First-principles data

DFT (r2SCAN) gives a (3 0 -1)-oriented S2 Se1 Sn1 Tl2 surface (space group C2/m) a surface energy σ of 0.16 J m-2.

DFT (r2SCAN) predicts that a (3 1 1)-oriented ordered GaSb0.125As0.875 surface (space group F-43m) has a surface energy σ of 0.80 J m-2.